DFT results

ZnTa2O6 (R3, #146) was studied in HSEsol, where its energy of formation equals -2.67 eV/atom.
Within rev-vdW-DF2, Pb3BiAuS5 (Cm, #8) is found to have an energy of formation of -0.39 eV/atom.
Within r2SCAN meta-GGA, Ta4CN (P-3m1) is found to have an energy of formation of -0.81 eV/atom.
ZnBe2O3 (Cmc2_1, #36) was studied in HSE06 hybrid DFT, where its energy of formation equals -2.40 eV/atom.
Within r2SCAN meta-GGA, Cs2KSc(BO3)2 (P2_1, #4) is found to have an energy of formation of -2.66 eV/atom.
Within r2SCAN meta-GGA, KNiF5 (P2_12_12_1, #19) is found to have an energy of formation of -2.19 eV/atom.
Cs2KSb (P6_3/mmc, #194) was studied in HSE06+D3, where its energy of formation equals -0.52 eV/atom.
TlTbSe2 (R-3m, #166) was studied in r2SCAN+rVV10, where its energy of formation equals -1.61 eV/atom.
Within r2SCAN+rVV10, MgGe3N4 (P2_12_12_1, #19) is found to have an energy of formation of -0.38 eV/atom.
Cu3Ge5P6 (I-43m, #217) was studied in r2SCAN+rVV10, where its energy of formation equals -0.04 eV/atom.
Ta6SnGe (Pm-3) was studied in r2SCAN meta-GGA, where its energy of formation equals -0.12 eV/atom.
Within r2SCAN+rVV10, Ca2CuTa3N6 (R-3m, #166) is found to have an energy of formation of -1.25 eV/atom.